Computed values

Calculations on Pr2CoSi in #160 with r²SCAN+rVV10 yield an enthalpy of formation of -0.4 eV/atom. Calculations on KLiFe2Si4O12 in #12 with r²SCAN+U yield an E_compound − E_competing phases of 18 meV atom⁻¹. With r²SCAN+rVV10, we obtain for OsC2O2I2 in #2 a calculated density of 5.19 g/cm³, an E_compound − E_competing phases of -7 meV atom⁻¹ and an E_coh of 5.22 eV/atom. Calculations on Bi6MoO9Cl6 in #12 with r²SCAN+D4 yield a rigidity modulus of 30 GPa and an E of 76 GPa. Calculations on Zr3SnO8 in #115 with r²SCAN yield a compression modulus of 177 GPa. With r²SCAN, we obtain for Nb2WO8 in #59 a theoretical E_g of 2.2 eV. With HSE06, we obtain for RbCuZnTe2 in #119 a theoretical E_g of 1.9 eV. Calculations on the (0001) surface of Fe2Ir3 in R-3m with RPA, on RPBE's structures yield an E_ads(H) from the RPA of -0.45 eV. Calculations on Mg4SnAs4 in Pnma with r²SCAN+rVV10 yield a rigidity modulus of 24 GPa and an E of 62 GPa. With r²SCAN, we obtain for InGa15N16 in I-43m an enthalpy of formation of -0.6 eV/atom. Calculations on V17S32 in #12 with r²SCAN yield a mean specific surface energy of the Wulff polyhedron of 0.27 J/m^2, a percentage of total facet area from the dominant form in the equilibrium morphology of 41 %, a degree of flatness of the equilibrium particle shape of 1.66, a particle elongation (Gibbs–Wulff construction) of 1.14, a sphericity of the equilibrium crystal shape of 0.84 and an E_form (5 nm NP) of -1.019 eV/atom. With r²SCAN, we obtain for Zr4Ni2O in #227 a calculated density of 7.30 g/cm³, an E_compound − E_competing phases of 40 meV atom⁻¹, an E_coh of 6.06 eV/atom and a total DOS at the Fermi energy of 0.84 per eV per atom.